First-principles data

HfSe2, free-standing 2D crystal by DFT-PBE → VBM depth below vacuum 5.75 eV